DFT results

At the r2SCAN+rVV10 level, defect chalcopyrite zinc gallium telluride (elements: Ga and Zn) shows a lowest Ga–Zn antisite pair formation energy of 0.25 eV.